{"compound": "otherwise H-passivated Si(110) surface", "system": "reaction Si2H6(g) → Si2H5* + H* (dissociative adsorption) at two top atoms that surface each other across a trough (bare Si and bare Si), lateral cell area of 1.25 nm²", "method": "r2SCAN+rVV10", "remark": "not checked against measurements", "adsorption energy before reaction, E(adsorbed) − E(separated) [eV]": -0.26, "energy of the product relative to the separated reactants [eV]": -2.46}